Computed values

r²SCAN run on NaCuPd₂F₈ (P1̄, triclinic) finished: hole mass (at 8° from [111]) = 9.1 m_e, hole mass (at 14° from [11−1]) = 38 m_e
r²SCAN run on Sr2Au7Ge (P-4m2) finished: mean Bader charge (Sr) = 1.49 e, mean Bader charge (Au) = -0.46 e, mean Bader charge (Ge) = 0.26 e
r²SCAN with spin–orbit coupling run on Cd₂Pd₃O₈ (R3̄m, rhombohedral) finished: valence spin splitting = 0.00 meV, valence spin splitting coefficient α = 0.00 eV Å, conduction spin splitting = 0.00 meV, conduction spin splitting coefficient α = 0.00 eV Å
r²SCAN run on Sr(BF4)F (C2/c) finished: energy above hull = 99 meV/atom, cohesive energy = 5.31 eV/atom, density = 2.53 g/cm³
r²SCAN+rVV10 run on Cs2PdSb2 (Cmcm) finished: energy above hull = 0.0 meV/atom, cohesive energy = 2.94 eV/atom, density = 5.32 g/cm³, formation energy with spin-orbit coupling = -0.623 eV/atom
r²SCAN run on TiPd₆Cu (P4/mmm, tetragonal) finished: nearest neighbours (Pd–Cu) = 2.73 Å, nearest neighbours (Pd–Pd) = 2.73 Å, nearest neighbours (Ti–Pd) = 2.73 Å
r²SCAN run on LaAg₂Zn₉ (R3̄m, rhombohedral) finished: interband ε2 (3 eV) = 15, interband ε2 (5 eV) = 4.7
r²SCAN run on Hf₂Rh₅As (Pbam, orthorhombic) finished: permittivity at 633 nm (ε1) = 12, permittivity at 633 nm (ε2) = 26
r²SCAN run on CaPdAg (Imma) finished: colour CIELAB (L*) = 80, colour CIELAB (a*) = 5, colour CIELAB (b*) = 2, colour CIELAB (C*) = 5
r²SCAN+U+rVV10 run on C₆H₁₂N₂NiO₆ (P2₁, monoclinic) finished: electron density of states mass = 18 m_e, effective density of conduction states at 300 K = 2e+21 per cm³, distance to the next conduction band of its spin = 0.00 eV, distance to the conduction bottom of the other spin = 1.37 eV, hole mass = 6.2 m_e, hole density of states mass = 3.6 m_e
r²SCAN+rVV10 shifted to the HSE06 gap run on Ra₃AsBr₃ (Pm3̄m, cubic) finished: direct absorption at 589 nm = 12 per μm, efficiency of an ideal solar cell 0.5 μm thick by direct absorption = 30.2 %
r²SCAN run on SrRhCd₂ (Cmcm, orthorhombic) finished: reflectance (450 nm) = 59 %, reflectance (550 nm) = 60 %, reflectance (633 nm) = 63 %, reflectance (650 nm) = 64 %